DFT results

Formula  Symmetry  Method  Result
Ca2N2Br  C2/c  DFT (r2SCAN)  electric field gradient (EFG) Vzz at calcium nuclei 2.06 ×10²¹ V/m²; EFG asymmetry parameter η at the Ca site 0.72; magnitude of e²qQ/h at the Ca site 2.03 MHz; highest Ca NQR frequency 0.411 MHz; electric field gradient (EFG) Vzz at nitrogen nuclei -7.58 ×10²¹ V/m²; EFG asymmetry parameter η at the N site 0.20
TlCaBiO4  Imma  DFT (r2SCAN)  electric field gradient (EFG) Vzz at thallium nuclei -8.79 ×10²¹ V/m²; EFG asymmetry parameter η at the Tl site 0.35; electric field gradient (EFG) Vzz at calcium nuclei -0.21 ×10²¹ V/m²; EFG asymmetry parameter η at the Ca site 0.84; magnitude of e²qQ/h at the Ca site 0.209 MHz; highest Ca NQR frequency 0.041 MHz
La4AuPTe2  P2/m  r2SCAN+rVV10  electric field gradient (EFG) Vzz at phosphorus nuclei 0.61 ×10²¹ V/m²; EFG asymmetry parameter η at the P site 0.14
ScNi8P2  C2/m  DFT (r2SCAN)  electric field gradient (EFG) Vzz at scandium nuclei -1.34 ×10²¹ V/m²; EFG asymmetry parameter η at the Sc site 0.92; magnitude of e²qQ/h at the Sc site 7.12 MHz; highest Sc NQR frequency 1.39 MHz; electric field gradient (EFG) Vzz at phosphorus nuclei 1.54 ×10²¹ V/m²; EFG asymmetry parameter η at the P site 0.85
C10H22PPt  P-1  r2SCAN+rVV10  electric field gradient (EFG) Vzz at phosphorus nuclei 3.51 ×10²¹ V/m²; EFG asymmetry parameter η at the P site 0.12
CaRhAuSi2  I-4m2  DFT (r2SCAN)  electric field gradient (EFG) Vzz at calcium nuclei -0.40 ×10²¹ V/m²; EFG asymmetry parameter η at the Ca site 0.00; magnitude of e²qQ/h at the Ca site 0.397 MHz; highest Ca NQR frequency 0.085 MHz; electric field gradient (EFG) Vzz at rhodium nuclei -3.28 ×10²¹ V/m²; EFG asymmetry parameter η at the Rh site 0.00
RhSn4  I41/acd  DFT (r2SCAN)  electric field gradient (EFG) Vzz at rhodium nuclei 1.75 ×10²¹ V/m²; EFG asymmetry parameter η at the Rh site 0.91; electric field gradient (EFG) Vzz at tin nuclei 11.0 ×10²¹ V/m²; EFG asymmetry parameter η at the Sn site 0.79
Ba2ZnGa2  Immm  DFT (r2SCAN)  electric field gradient (EFG) Vzz at barium nuclei 3.53 ×10²¹ V/m²; EFG asymmetry parameter η at the Ba site 0.98; magnitude of e²qQ/h at the Ba site 20.2 MHz; highest Ba NQR frequency 11.6 MHz; electric field gradient (EFG) Vzz at zinc nuclei -7.46 ×10²¹ V/m²; EFG asymmetry parameter η at the Zn site 1
MnPdCuAu  I-4m2  DFT (r2SCAN)  electric field gradient (EFG) Vzz at manganese nuclei -1.38 ×10²¹ V/m²; EFG asymmetry parameter η at the Mn site 0.00; magnitude of e²qQ/h at the Mn site 11.0 MHz; highest Mn NQR frequency 3.30 MHz; electric field gradient (EFG) Vzz at palladium nuclei 3.91 ×10²¹ V/m²; EFG asymmetry parameter η at the Pd site 0.00
Na2AgHgCl5  Cmc21  r2SCAN+rVV10  electric field gradient (EFG) Vzz at silver nuclei -7.43 ×10²¹ V/m²; EFG asymmetry parameter η at the Ag site 0.62
Sc2CoCu2  I4/mmm  DFT (r2SCAN)  electric field gradient (EFG) Vzz at scandium nuclei 0.75 ×10²¹ V/m²; EFG asymmetry parameter η at the Sc site 0.00; magnitude of e²qQ/h at the Sc site 3.96 MHz; highest Sc NQR frequency 0.849 MHz; electric field gradient (EFG) Vzz at cobalt nuclei -0.38 ×10²¹ V/m²; EFG asymmetry parameter η at the Co site 0.00
Rb2HfI2Cl4  I4/mmm  r2SCAN+rVV10  electric field gradient (EFG) Vzz at rubidium nuclei 1.51 ×10²¹ V/m²; EFG asymmetry parameter η at the Rb site 0.00; magnitude of e²qQ/h at the Rb site 4.88 MHz; highest Rb NQR frequency 2.44 MHz; electric field gradient (EFG) Vzz at hafnium nuclei 20.8 ×10²¹ V/m²; EFG asymmetry parameter η at the Hf site 0.00